1. La8Rh2IrPt [P2/m, #10]: DFT-r2SCAN plasma frequency 2.58 eV, rms electron group velocity at EF 3.11 ×10⁵ m/s, λ × ρ0 24.8 ×10⁻¹⁶ Ω m², minimum unscreened plasma frequency 2.11 eV, largest principal value of ωp 2.87 eV, ρλ product along the best axis 21.2 ×10⁻¹⁶ Ω m²